Crystal & Case & Method & Remark & Energy change of the overall reaction per etched atom [eV] \\
\hline
fluorinated rutile SnO2(110), with 9.3 F per nm² & reaction Sn* + 4 F* + 2 Ga(NMe2)3(g) → Sn vacancy + SnF2(NMe2)2(g) + 2 GaF(NMe2)2(g) at a top Sn atom (originally bonded to 5 O and 1 F), 1.29 nm² cell & RPBE//r2SCAN+rVV10 & r2SCAN+rVV10 missed its lab check on which materials etch; sensitive to the slab's thickness & 1.87 \\